Simulation summary

Q: What does BEEF-vdW give for Co2 Sc3 Zr2 (C2/m, #12) (at 12 GPa)?
A: The D(E) averaged from about 0.2 eV below to about 0.2 eV above E_F is 1.036 states/eV per atom.

Task: estimate the PBEsol+DMFT result for Mo1 S8 Ta2 W1 (Pmm2, #25).
Answer: maximum long-time d-shell magnetic moment in the paramagnetic phase 0.127 Bohr magnetons, instantaneous d-shell moment (maximum over sites) 1.746 Bohr magnetons and mass enhancement m*/m 1.032

Task: estimate the HSE06 result for Ag2 Al2 S3 Te1 (C2, #5) (+1.6% uniaxial strain along [001]) (remark: doubtful).
Answer: directional harmonic mean hole mass ⟨1/m_h*⟩⁻¹ 1.249 m_0

Q: What does N12 give for Co1 Ga2 Hf1 (Cmcm, #63) (-1% biaxial strain in the (100) plane)?
A: The D(E) averaged from about 0.2 eV below to about 0.2 eV above E_F is 0.488 states/eV per atom.

Task: estimate the r2SCAN result for Ir1 Ru3 Zr2 (R-3m, #166).
Answer: D(E) averaged from about 0.2 eV below to about 0.2 eV above E_F 1.068 states/eV per atom

Task: estimate the LDA result for Co2 Cu1 Fe1 Ge8 La4 (Cm, #8).
Answer: D(E) averaged from about 0.4 eV below to about 0.4 eV above E_F 0.596 states/eV per atom

Q: What does PBEsol+D3(BJ) give for Al1 K1 Se2 (I4/mcm, #140)?
A: The cell volume per atom is 24.0 Å^3/atom.

Q: What does PBEsol+SOC give for Br6 Rb2 U1 (Fm-3m, #225)?
A: The total magnetic moment per atom is 0.18 μB per atom.